DFT results

Calculations on Ti8Mo2NiPt [I4/mmm] with DFT (LDA) (remark: doubtful: it includes the strain energy of another functional's geometry) yield a mixing enthalpy with respect to P4/mmm Ti4MoNi and P4/mmm Ti4MoPt of -3.932 meV per atom.